Simulation summary

DFT (LDA) gives LuWN3 (P21/m) a conduction-band effective mass of 0.40 m0.